Q: What does r²SCAN give for Sr$_2$Ag$_7$In (P$\bar{4}$m2)?
A: The bulk modulus is 56 GPa.

Task: estimate the r2SCAN+rVV10 result for C$_{15}$H$_{11}$Cl$_2$N$_3$O$_2$S (P$\bar{1}$).
Answer: electrons per atom (filled shells, C 2p) 2.6, band centre from the valence band top (filled shells, C 2p) -5.10 eV, electrons per atom (filled shells, H 1s) 0.6, band centre from the valence band top (filled shells, H 1s) -6.45 eV, electrons per atom (filled shells, O 2p) 4.6 and band centre from the valence band top (filled shells, O 2p) -3.61 eV

Q: What does r²SCAN give for AgTaMoO$_6$ (P$\bar{3}$1c)?
A: The formation energy is -2.09 eV/atom.

Task: estimate the r²SCAN result for Cs$_2$TcClF$_5$ (I4mm).
Answer: electron density of states mass 39 m_e, effective density of conduction states at 300 K 6.2e+21 per cm³, distance to the next conduction band of its spin 0.00 eV, hole density of states mass 29 m_e, effective density of valence states at 300 K 4e+21 per cm³ and distance to the next valence band of its spin 0.02 eV

Task: estimate the r²SCAN result for Rb$_2$AmTa$_2$O$_7$ (I4/mmm).
Answer: net magnetic moment 0.00 μB/atom

Task: estimate the r²SCAN result for RuRhInSn (Pmmm).
Answer: states at the Fermi level 0.40 per eV per atom

Task: estimate the r²SCAN result for K$_4$I$_2$O$_9$ (potassium dimesoperiodate) (P6$_3$/mmc).
Answer: electrons per atom (filled shells, K 3p) 6.0, band centre from the valence band top (filled shells, K 3p) -11.43 eV, electrons per atom (filled shells, I 5p) 1.5, band centre from the valence band top (filled shells, I 5p) -5.63 eV, electrons per atom (filled shells, O 2p) 5.0 and band centre from the valence band top (filled shells, O 2p) -2.00 eV

Q: What does r2SCAN+rVV10 give for C$_{15}$H$_{14}$F$_2$N$_2$O (P2$_1$2$_1$2)?
A: The electron mass (along c) is 1.0 m_e, the electron mass (along a) is 1.8 m_e and the electron mass (along b) is 18 m_e.

Q: What does r²SCAN give for Sc4RuAg (P4/mmm)?
A: The states at the Fermi level is 0.72 per eV per atom.

Task: estimate the r2SCAN+U result for MgFeO$_3$ (Pnma).
Answer: electrons per atom (filled shells, Fe 3d) 5.6, band centre from the Fermi level (filled shells, Fe 3d) -6.26 eV, electrons per atom (filled shells, O 2p) 5.1 and band centre from the Fermi level (filled shells, O 2p) -3.19 eV

Q: What does HSE06 give for C$_{32}$H$_{26}$CuN$_8$O$_{10}$ (P$\bar{1}$)?
A: The calculated least direct gap is 3.80 eV.

Task: estimate the r²SCAN result for Li4Ca5Pt4 (I4/m).
Answer: interband ε2 (3 eV) 7.9 and interband ε2 (5 eV) 4.6

Task: estimate the r²SCAN result for PdSbS (Pca2$_1$).
Answer: plasma frequency 3.02 eV, rms Fermi velocity 3.61 ×10⁵ m/s, resistivity times mean free path 22.3 ×10⁻¹⁶ Ω m², lowest plasma frequency 2.64 eV, highest plasma frequency 3.53 eV and resistivity times mean free path along best axis 16.9 ×10⁻¹⁶ Ω m²

Task: estimate the r2SCAN+SOC result for LaSe$_2$Br$_2$ (P$\bar{1}$).
Answer: valence spin splitting 0.00 meV, valence spin splitting coefficient α 0.00 eV Å, conduction spin splitting 0.00 meV and conduction spin splitting coefficient α 0.00 eV Å

Q: What does r²SCAN give for SrPdIn2 (Cmcm)?
A: The elastic constant (C11) is 104 GPa, the elastic constant (C12) is 39.6 GPa, the elastic constant (C13) is 56.0 GPa, the elastic constant (C22) is 58.7 GPa, the elastic constant (C23) is 28.4 GPa and the elastic constant (C33) is 89.7 GPa.

Q: What does r2SCAN shifted to the HSE06 gap give for K$_3$Rh(C$_2$O$_4$)$_2$Cl$_2$·4H$_2$O (C2/m)?
A: The refractive index at 589 nm (along b) is 1.59, the refractive index at 589 nm (at 16° from c) is 1.60 and the refractive index at 589 nm (at 43° from a) is 1.80.